We ran PET-OMATPES, in a cluster expansion on structures that the potential relaxed and DFT didn't on Co2ZrGe [Fm-3m] (pair: Ge Zr) (remark: or higher) and found that its order–disorder transition temperature from an MLIP-based cluster expansion is 4000 K and its complete disordering temperature (MLIP-based cluster expansion) is 4000 K. We ran PET-OMATPES, in a cluster expansion on structures that the potential relaxed and DFT didn't on L21 Co2TiSn (pair: Sn Ti) (remark: or higher) and found that its order–disorder transition temperature from an MLIP-based cluster expansion is 4000 K and its complete disordering temperature (MLIP-based cluster expansion) is 4000 K.